Computed values

DFT-PBE gives a nanosheet of TiSSe (remark: doubtful) a work function Φ of 5.40 eV.
rSCAN gives a nanosheet of W2ReS6 a work function Φ of 4.14 eV.
DFT-PBE gives a nanosheet of Sn2GeTe6 a work function Φ of 5.10 eV.
DFT (LDA) gives a nanosheet of carbon (remark: doubtful) a work function Φ of 4.48 eV.
rev-vdW-DF2 gives a sheet of CaSnSe2Te (remark: doubtful) a work function Φ of 5.63 eV.
DFT (LDA) predicts that a nanosheet of WSeTe has a work function Φ of 4.84 eV.
DFT-PBE predicts that a nanosheet of TaWS4 (in-plane uniaxial ε = +0.75%, ⊥ shortest lattice translation) has a work function Φ of 5.80 eV.
DFT (LDA) predicts that a sheet of GeSSe (remark: doubtful) has a work function Φ of 5.95 eV.
DFT (LDA) gives a nanosheet of Ta3NbSe8 a work function Φ of 5.10 eV.
BLYP predicts that a nanosheet of HfMoS4 (using the WMoS4 cell parameters) has a work function Φ of 5.73 eV.
optB86b-vdW gives a sheet of WMo2ReS8 a work function Φ of 4.45 eV.
DFT-PBE predicts that a nanosheet of VAsBr (remark: doubtful) has a work function Φ of 4.65 eV.